Calculated properties

formula & space group & theory & result \\
\hline
Gd20O23(O2)7 & C2/m & r2SCAN+rVV10 & ρ 8.08 g/cm3; decomposition energy (negative if stable) 39 meV atom⁻¹; cohesive energy per atom 6.66 eV per atom \\
LuRh$_2$B$_2$ & I4/mmm, no. 139 & r2SCAN & ρ 10.59 g/cm3; decomposition energy (negative if stable) 55 meV atom⁻¹; cohesive energy per atom 6.26 eV per atom; electronic density of states at the Fermi level N(E$_F$) 0.31 per eV per atom \\